Simulation summary

YSc2AlN4 (Cm)
functional: GGA-PBEsol
shear modulus (Hill average): 122.3 GPa
Young's modulus (Hill average): 300.3 GPa
Poisson's ratio (Hill average): 0.228
longitudinal speed of sound in a polycrystal: 8.527 km/s
transverse speed of sound in a polycrystal: 5.063 km/s

TaW2S4Se2 (P3m1), +1.5% biaxial strain in the (0001) plane
functional: r2SCAN+D3(BJ)
calculated band gap: 0.00 eV

RuNi2Pt2Pd (#123)
functional: DFT-LDA
density of states within about 0.2 eV of the Fermi level: 1.597 states/eV per atom
spin polarisation near the Fermi level: -30.70 %
largest spin moment on one atom: 0.443 μB

Al2Ti2O7 (C2/c), at 6 GPa
functional: GGA-PBEsol
calculated band gap: 3.40 eV

Sc4As2PSe (#123)
functional: GGA-PBEsol
formation energy: -1.56 eV/atom

NbPd (P4/mmm)
functional: RPA@r2SCAN
formation energy: -0.34 eV/atom

SrCuO6I (#149)
functional: PBEsol+DMFT
largest lasting moment of a d shell in the paramagnet: 1.604 μB
largest instantaneous moment of a d shell: 1.690 μB

Ti3SnO8 (#3), uniaxial [100] strain of +1.5%
functional: PET-OMat-S (machine-learned potential)
volume: 11.0 Å³/atom

UH2O4 (#64), +3% biaxial strain in (100), no Poisson relaxation
functional: GGA-PBEsol
lowest optical phonon at the zone centre (negative if imaginary): 52.70 cm⁻¹
mean electronic relative permittivity: 4.116
long-wavelength refractive index (mean over directions): 2.029
observed: unstrained UH2O4 (β, Pbca): refractive index 1.745 (at 589 nm, middle principal value)

Sn2PtSe6 (#12), (001)-plane biaxial strain: +1%
functional: r2SCAN+rVV10
lattice constant a: 13.86 Å
lattice constant b: 3.837 Å
lattice constant c: 8.720 Å
density: 6.678 g/cm³
mean distance to the nearest neighbour: 2.603 Å
shortest distance from Sn to its first shell of neighbours: 2.700 Å

CaSb2RuO6 (#146), uniaxial [0001] strain of -3%
functional: r²SCAN
density of states within about 0.2 eV of the Fermi level: 0.224 states/eV per atom
spin polarisation near the Fermi level: -99.91 %
largest spin moment on one atom: 1.410 μB

BaSr2AlO4F (I4/mcm), -0.8% biaxial strain in the (110) plane
functional: GGA-PBEsol
hole mass (harmonic mean over directions): 1.812 m_e
energy relative to the unstrained cell: 1.198 meV/atom
mean in-plane stress, positive in tension: -1.673 GPa

Ru3AlCo3 (#160), -3.6% uniaxial deformation along [0001], cell otherwise fixed
functional: r²SCAN
remark: not the ground state; doubtful
energy relative to the unstrained cell: 22.43 meV/atom
uniaxial stress, positive in tension: -15.39 GPa

Fe3CoNi8 (#65)
functional: PET-OMat-S (machine-learned potential)
bulk modulus: 170 GPa

AgCu2VSe4 (#111)
functional: HSE
calculated smallest direct gap: 1.919 eV

C4H4O2 (#4)
functional: r2SCAN+rVV10
formation energy: -0.31 eV/atom